First-principles data

formula, space group, functional, remark, FeCoPt₆–FeCoNi₆ mixing energy (Fm3̄m endmembers as reference) [meV/atom]
FeCoNi₃Pt₃, C2/m, GAM, doubtful: the cell and its end members may not have kept one structure, -28.74